First-principles data

| compound | case | method | Ge-Ge Wiberg bond order (bond to the leaving group) | intrinsic atomic orbital charge on the central Ge [e] | intrinsic atomic orbital charge on the leaving Ge [e] | Ge-F Wiberg bond order (forming bond) |
|---|---|---|---|---|---|---|
| first transition state in the aqueous cleavage of the Ge-Ge bond of GeH(OH)2-GeH3 (a cluster model of germanium) by F⁻ with NH4⁺ | 3 further explicit waters, etchant at 1 mol/L, its parts already together, direct path with no adduct; at this point: Ge-F forms and Ge-Ge breaks | ωB97M-V/SMD//B3LYP-D4 | 0.17 | 1.49 | -0.36 | 0.57 |